DFT results

## ThHOCl (0001) (P-3m1, trigonal)
r2SCAN+rVV10 results
IE (semilocal DFT): 7.29 eV
electron affinity (semilocal DFT): 3.73 eV

## Sc3BiS6 (0 0 1) (C2/c, monoclinic), against: Si
r2SCAN+rVV10 results
IE (semilocal DFT): 5.66 eV
electron affinity (semilocal DFT): 3.75 eV

## thorium oxide selenide (1 0 0) (P4/nmm, tetragonal)
r2SCAN+rVV10 results
IE (semilocal DFT): 4.38 eV
electron affinity (semilocal DFT): 3.21 eV

## CdMg2Se3 (0 1 0) (Cc, monoclinic), atoms: as cut, against: GaAs
r2SCAN+rVV10 results
IE (semilocal DFT): 5.51 eV
electron affinity (semilocal DFT): 3.05 eV

## BiOS (1 1 0) (Cmce, orthorhombic)
r2SCAN+rVV10 results
remark: about 0.4 eV less on a face of like energy
IE (semilocal DFT): 4.14 eV
electron affinity (semilocal DFT): 3.51 eV

## barium metaantimonate (0001) (P-31m, trigonal)
DFT-r2SCAN results
remark: about 2.7 eV more on a face of like energy
IE (semilocal DFT): 4.85 eV
electron affinity (semilocal DFT): 1.07 eV

## SrGeO3 (P212121), (110) surface
DFT-r2SCAN results
IE (semilocal DFT): 7.03 eV
electron affinity (semilocal DFT): 2.73 eV